At the HSE06 hybrid DFT level, V_{Na}^{0} in orthorhombic K2NaI3 (space group Immm, no. 71) (supercell size: 30 atoms) (remark: doubtful) shows a total magnetization of the cell of 1 Bohr magnetons.
According to DFT (PBEsol), H_{O} (site 1 of 3) in monoclinic Bi2SO6 (space group C2/c, no. 15) (with 4.17% hydrogen) has a total magnetization of the cell of 1 Bohr magnetons and a highest spin moment of any atom of 0.172 Bohr magnetons.
At the PBEsol+U level, V_{Zn}^{0} (site 2 of 3) in rhombohedral CdZn5S3Se3 (space group R3, no. 146) (supercell size: 24 atoms) (remark: doubtful) shows a total magnetization of the cell of 0.292 Bohr magnetons and a highest spin moment of any atom of 0.057 Bohr magnetons.
At the HSE06 hybrid DFT level, F_{O} (site 4 of 8) in monoclinic TiV2NbO8 (space group Pm, no. 6) (substituted fraction x = 1/16) shows a total magnetization of the cell of 7 Bohr magnetons and a highest spin moment of any atom of 1.320 Bohr magnetons.
At the HSE06 hybrid DFT level, Ta substituting for Ru in RuAl2 (space group I4/mmm) (1 in 9) (remark: doubtful: the k-mesh, or the interpolation on it, may be too coarse) shows a total magnetization of the cell of 0.250 Bohr magnetons and a highest spin moment of any atom of 0.075 Bohr magnetons.
According to DFT (PBEsol), Ir_{Zn} in LN-type zinc metatitanate (substituted fraction x = 1/8) has a total magnetization of the cell of 0.917 Bohr magnetons and a highest spin moment of any atom of 0.101 Bohr magnetons.
At the OFR2 level, Mn_{Si} in ringwoodite (dimagnesium silicate) (substituted fraction x = 1/8) shows a total magnetization of the cell of 2.999 Bohr magnetons and a highest spin moment of any atom of 2.617 Bohr magnetons.
According to r2SCAN meta-GGA, a neutral H interstitial in LiLa2RuO6 (space group P21/c) (40-atom cell) (remark: not the ground state) has a total magnetization of the cell of 11 Bohr magnetons and a highest spin moment of any atom of 1.717 Bohr magnetons.
According to HISS, Mg_{Pd}^{0} in orthorhombic MgPdCuO4 (space group Imma, no. 74) (supercell size: 28 atoms) has a total magnetization of the cell of 6 Bohr magnetons and a highest spin moment of any atom of 0.931 Bohr magnetons.
At the DFT (PBEsol) level, V_{Mn}^{0} in tetragonal FrMnSb (space group P4/nmm, no. 129) (supercell size: 24 atoms) shows a total magnetization of the cell of 3.079 Bohr magnetons and a highest spin moment of any atom of 3.794 Bohr magnetons.
According to DFT (PBEsol), As substituting for Co (6-fold site) in Ti4Co7Ge6 (space group Im-3m) (1 in 14) (remark: doubtful) has a total magnetization of the cell of 0.034 Bohr magnetons.
According to mBJ, Pb_{In} in orthorhombic InGa2N3 (space group Pmn21, no. 31) (substituted fraction x = 1/4) (remark: doubtful) has a total magnetization of the cell of 0.125 Bohr magnetons and a highest spin moment of any atom of 0.029 Bohr magnetons.
According to DFT (PBEsol), V_{Na}^{0} in tetragonal NaAlH4 (sodium tetrahydroaluminate) (space group I41/a, no. 88) (supercell size: 60 atoms) has a total magnetization of the cell of 0.999 Bohr magnetons and a highest spin moment of any atom of 0.052 Bohr magnetons.
According to PBEsol+SOC, v_{Mo}^{0} in rhombohedral VMoF6 (space group R-3, no. 148) (supercell size: 32 atoms) has a total magnetization of the cell of 13.99 Bohr magnetons, a highest spin moment of any atom of 2.390 Bohr magnetons and a maximum absolute site-resolved orbital moment m_orb of 0.093 Bohr magnetons.
According to r2SCAN meta-GGA, Sn substituting for Te in BeTe (space group F-43m) (1 in 27) has a total magnetization of the cell of 2 Bohr magnetons and a highest spin moment of any atom of 0.335 Bohr magnetons.
At the r2SCAN meta-GGA level, V_{Sr}^{0} in monoclinic Sr2ZrSnO6 (space group C2/m, no. 12) (supercell size: 30 atoms) shows a total magnetization of the cell of 2 Bohr magnetons and a highest spin moment of any atom of 0.227 Bohr magnetons.
At the MGGAC level, Ni_{Cu} (site 2 of 2) in kesterite-type CZGeS (with 25% nickel) shows a total magnetization of the cell of 0.999 Bohr magnetons and a highest spin moment of any atom of 0.923 Bohr magnetons.
At the DFT (PBEsol) level, a neutral Se interstitial in Y2MnSe4 (space group Fd-3m) (28-atom cell) shows a total magnetization of the cell of 20 Bohr magnetons and a highest spin moment of any atom of 4.263 Bohr magnetons.
At the MS1 level, Sb substituting for Se in PdSe2O5 (space group C2/c) (1 in 8) shows a total magnetization of the cell of 1 Bohr magnetons and a highest spin moment of any atom of 0.307 Bohr magnetons.
At the r2SCAN meta-GGA level, Br_{S} (site 7 of 12) in monoclinic GeS2 (germanium disulphide) (space group Pc, no. 7) (substituted fraction x = 1/24) (remark: doubtful) shows a total magnetization of the cell of 1 Bohr magnetons.
At the DFT-LDA level, Sn-site vanadium in tetragonal ZnSnSb2 (zinc tin antimonide) (space group I-42d, no. 122) (with 25% vanadium) (remark: doubtful: the moment doesn't fit the electron count, so bands are partly filled on this k-mesh) shows a total magnetization of the cell of 1.349 Bohr magnetons and a highest spin moment of any atom of 1.517 Bohr magnetons.
At the DFT-LDA level, V substituting for Mn in MnPtSe4 (space group C2/m) (1 in 6) (remark: not the ground state; doubtful: the moment doesn't fit the electron count, so bands are partly filled on this k-mesh) shows a total magnetization of the cell of 15.7 Bohr magnetons and a highest spin moment of any atom of 2.956 Bohr magnetons.
At the r2SCAN meta-GGA level, Fe_{Al} in chalcopyrite copper aluminium disulphide (substituted fraction x = 1/8) shows a total magnetization of the cell of 5.001 Bohr magnetons and a highest spin moment of any atom of 3.606 Bohr magnetons.
At the DFT (PBEsol) level, Cu substituting for Zn in ZnTa2N4 (space group I41/amd) (1 in 4) (remark: doubtful) shows a total magnetization of the cell of 0.458 Bohr magnetons and a highest spin moment of any atom of 0.177 Bohr magnetons.
At the r²SCAN+D3(BJ)-ATM level, Cd_{Ga} (next to 1 As and 3 P) in hexagonal Ga3P2As (space group P63mc, no. 186) (substituted fraction x = 1/24) (remark: doubtful) shows a total magnetization of the cell of 0.365 Bohr magnetons and a highest spin moment of any atom of 0.040 Bohr magnetons.
At the r²SCAN-L level, Nb substituting for Al in rhombohedral LaAlO3 (space group R-3c) (1 in 8) shows a total magnetization of the cell of 2 Bohr magnetons and a highest spin moment of any atom of 1.228 Bohr magnetons.
At the r2SCAN meta-GGA level, V_{Ga}^{0} (site 2 of 3) in monoclinic In4Ga3AlP8 (space group Pm, no. 6) (supercell size: 32 atoms) (remark: doubtful: the moment doesn't fit the electron count, so bands are partly filled on this k-mesh) shows a total magnetization of the cell of 0.841 Bohr magnetons and a highest spin moment of any atom of 0.145 Bohr magnetons.
At the DFT (PBEsol) level, W_{Te} (4-fold site) in tetragonal Ga2Te5 (digallium pentatelluride) (space group I4/m, no. 87) (substituted fraction x = 1/20) shows a total magnetization of the cell of 4 Bohr magnetons and a highest spin moment of any atom of 2.634 Bohr magnetons.
At the PBEsol+SOC level, Fe substituting for In in AgInTe2 (space group I-42d) (1 in 10) (remark: doubtful: the moment doesn't fit the electron count, so bands are partly filled on this k-mesh) shows a total magnetization of the cell of 4.493 Bohr magnetons, a highest spin moment of any atom of 3.278 Bohr magnetons and a maximum absolute site-resolved orbital moment m_orb of 0.164 Bohr magnetons.
According to r2SCAN meta-GGA, v_{F}^{0} (site 1 of 2) in monoclinic RbH4VO2F4 (space group C2/c, no. 15) (supercell size: 24 atoms) has a total magnetization of the cell of 5 Bohr magnetons and a highest spin moment of any atom of 2.219 Bohr magnetons.
According to optB88-vdW, Ge_{P} (site 1 of 3) in tetragonal Ga2Al3P5 (space group I-4m2, no. 119) (substituted fraction x = 1/25) (remark: doubtful) has a total magnetization of the cell of 0.115 Bohr magnetons and a highest spin moment of any atom of 0.029 Bohr magnetons.
At the r²SCAN+D4 level, V_{Al}^{0} (site 1 of 3) in monoclinic Ga4Al3N5P2 (space group Cm, no. 8) (supercell size: 28 atoms) (remark: doubtful) shows a total magnetization of the cell of 0.500 Bohr magnetons and a highest spin moment of any atom of 0.175 Bohr magnetons.